Simulation summary

r2SCAN on HSE06 geometries run on theta-Al2O3, vacancy on the aluminum sublattice, charge -1, spin 1, on the Al site with 4 O at a mean 1.77 Å, about C2h symmetry, nucleus: Al with 4 O at 1.74 to 1.81 Å, 3.36 Å from the atom with the most spin, mean of 4 alike finished: quadrupole coupling eQVzz/h of ²⁷Al = 7.36 MHz, net spin on the atom (in its Voronoi cell) = -0.001 electrons
DD-PBE0 on HSE06 geometries run on wurtzite AlN, boron dopant on an aluminum site paired with a vacancy on the aluminum sublattice, charge -2, spin 1/2, about C1 symmetry, nucleus: Al with 4 N at 1.88 to 1.94 Å, 1.94 Å from the atom with the most spin finished: quadrupole coupling eQVzz/h of ²⁷Al = 5.40 MHz, net spin on the atom (in its Voronoi cell) = 0.000 electrons
DD-PBE0 on HSE06 geometries run on HfSiO4 [I41/amd, no. 141], aluminum dopant on a silicon site, charge +1, spin 1, about C2 symmetry, nucleus: Al with 4 O at 1.68 to 1.79 Å, part of the defect, 1.79 Å from the atom with the most spin (remark: a lower, rearranged state exists) finished: quadrupole coupling eQVzz/h of ²⁷Al = -19.9 MHz, net spin on the atom (in its Voronoi cell) = -0.005 electrons
DD-PBE0 on HSE06 geometries run on C [Fd-3m, no. 227], aluminum substitutional, charge +1, spin 1, about C3v symmetry, nucleus: Al with 4 C at 1.76 to 1.81 Å, part of the defect, 1.81 Å from the atom with the most spin (remark: probably depends on the cell's size) finished: quadrupole coupling eQVzz/h of ²⁷Al = -18.2 MHz, net spin on the atom (in its Voronoi cell) = 0.107 electrons
PBEsol on HSE06 geometries run on β-Si3N4, aluminum dopant on a silicon site paired with a vacancy on the nitrogen sublattice, charge -1, spin 1/2, on the N site with 3 Si at a mean 1.73 Å, about Cs symmetry, nucleus: Al with 3 N at 1.87 to 1.89 Å, part of the defect, 2.72 Å from the atom with the most spin finished: quadrupole coupling eQVzz/h of ²⁷Al = 3.19 MHz, net spin on the atom (in its Voronoi cell) = 0.092 electrons
PBEsol on HSE06 geometries run on c-Si, aluminum substitutional paired with a platinum substitutional, charge 0, spin 1/2, about C1 symmetry, nucleus: Al with 3 Si at 2.43 to 2.45 Å and 1 Pt at 2.44 Å, part of the defect, 3.86 Å from the atom with the most spin finished: quadrupole coupling eQVzz/h of ²⁷Al = 7.68 MHz, net spin on the atom (in its Voronoi cell) = 0.023 electrons